Simulation summary

With r²SCAN+U, we obtain for La₂ZnNiO₆ (C2/m) an electron mass parallel to the b-axis of 0.72 mₑ, an electron effective mass at 3° from the c axis of 0.89 mₑ and an electron effective mass at 3° from the normal to the bc plane of 1.4 mₑ.
Calculations on β-cesium lead iodide dibromide with r²SCAN+rVV10 yield an electron effective mass in the ab plane of 1.3 mₑ and an electron effective mass along [001] of 0.078 mₑ.
With r²SCAN+rVV10, we obtain for CsLiTlBr₃ (P2₁/m) an electron effective mass at 5° from the normal to the bc plane of 0.66 mₑ, an electron mass parallel to the b-axis of 0.79 mₑ and an electron effective mass at 5° from the c axis of 2.0 mₑ.
Calculations on BaCaSn (P6₃mc) with r²SCAN yield an electron effective mass in the ab plane of 0.22 mₑ and an electron effective mass along [001] of 0.43 mₑ.
With r²SCAN, we obtain for BiSbO4 (Cmcm) an electron effective mass along [001] of 0.43 mₑ, an electron mass parallel to the b-axis of 0.93 mₑ and an a-axis electron effective mass of 1.9 mₑ.
With r²SCAN, we obtain for TbSF (P4/nmm) an electron effective mass in the ab plane of 0.30 mₑ and an electron effective mass along [001] of 0.92 mₑ.
Calculations on FrCeCl₅ (Immm) with r²SCAN+U yield an a-axis electron effective mass of 17 mₑ.
Calculations on Rb2Li2TiS4 (P42/mcm) with r²SCAN+rVV10 yield an electron effective mass in the ab plane of 1.8 mₑ and an electron effective mass along [001] of 3.3 mₑ.
Calculations on CsMo2O3(PO4)2 (P21/c) with r²SCAN+U yield an electron effective mass along [001] of 4.1 mₑ and an electron mass parallel to the b-axis of 47 mₑ.
Calculations on RbLiTeCl₆ (P312) with r²SCAN+rVV10 yield an electron effective mass in the ab plane of 2.5 mₑ and an electron effective mass along [001] of 1.7 mₑ.
Calculations on K₂HoErTe₄ (P2/m) with r²SCAN+rVV10 yield an electron mass parallel to the b-axis of 0.40 mₑ, an electron effective mass at 2° from the a axis of 0.41 mₑ and an electron effective mass in a direction tilted 2 degrees from the perpendicular to the ab plane of 0.74 mₑ.
Calculations on CaVSi2O7 (C2) with r²SCAN+U yield an electron effective mass in a direction tilted 2 degrees from the perpendicular to the ab plane of 4.7 mₑ, an electron effective mass at 2° from the a axis of 12 mₑ and an electron mass parallel to the b-axis of 14 mₑ.
Calculations on Tl₂Ag₂PuSe₄ (C2/m) with r²SCAN+rVV10 yield an electron effective mass at 4° from the normal to the bc plane of 3.2 mₑ, an electron mass parallel to the b-axis of 5.2 mₑ and an electron effective mass at 4° from the c axis of 12 mₑ.
With r²SCAN, we obtain for BaAg₂MgV₂O₈ (P3̄) an electron effective mass in the ab plane of 8.2 mₑ and an electron effective mass along [001] of 10 mₑ.
Calculations on Ca2TiO4 (Fddd) with r²SCAN yield an a-axis electron effective mass of 0.64 mₑ, an electron mass parallel to the b-axis of 0.68 mₑ and an electron effective mass along [001] of 0.86 mₑ.
Calculations on AcPdTeO6 (P-31c) with r²SCAN yield an electron effective mass in the ab plane of 3.2 mₑ and an electron effective mass along [001] of 7.1 mₑ.
With r²SCAN, we obtain for Ba2ZnSbO6 (R-3m) an electron effective mass in the ab plane of 5.2 mₑ and an electron effective mass along [001] of 24 mₑ.
Calculations on Na₂TcCl₂F₄ (C2/m) with r²SCAN yield an electron effective mass at 22° from the normal to the bc plane of 5.4 mₑ and an electron mass parallel to the b-axis of 11 mₑ.
Calculations on double perovskite Y₂NiRuO₆ with r²SCAN+U yield an electron effective mass at 8° from the c axis of 3.9 mₑ, an electron effective mass at 8° from the normal to the bc plane of 8.5 mₑ and an electron mass parallel to the b-axis of 10 mₑ.
With r²SCAN, we obtain for Ag3NbO4 (Pmn21) an a-axis electron effective mass of 1.1 mₑ, an electron effective mass along [001] of 1.5 mₑ and an electron mass parallel to the b-axis of 2.2 mₑ.
With r²SCAN+rVV10, we obtain for Y₂(CO₃)₂(C₂O₄)·2H₂O (Cmcm) an electron effective mass along [001] of 5.1 mₑ, an a-axis electron effective mass of 12 mₑ and an electron mass parallel to the b-axis of 45 mₑ.
Calculations on stannite copper manganese tin selenide (I4̄2m) with r²SCAN yield an electron effective mass in the ab plane of 0.11 mₑ and an electron effective mass along [001] of 0.095 mₑ.
Calculations on C₁₀H₈Cl₂N₂S₂Si (P1̄) with r²SCAN+rVV10 yield an electron effective mass in a direction tilted 13 degrees from the perpendicular to the ab plane of 1.9 mₑ, a conduction-band effective mass at 11° to the b direction of 8.0 mₑ and an electron effective mass at 17° from the normal to the bc plane of 12 mₑ.
Calculations on Tl₃SeI (P6₃/mmc) with r²SCAN+rVV10 yield an electron effective mass in the ab plane of 0.20 mₑ and an electron effective mass along [001] of 0.30 mₑ.